First-principles data

Compound; Symmetry; Functional; Maximum on-site magnetic moment [μ_B]; Spontaneous magnetization [T]; Magnitude of the spin polarization at the Fermi level [%]; Energy change from FM to the most stable non-FM ordering [meV per magnetic atom]
Mn2Rh4AlSi; R-3m, no. 166; DFT-r2SCAN; 3.79; 1.00; 53; 94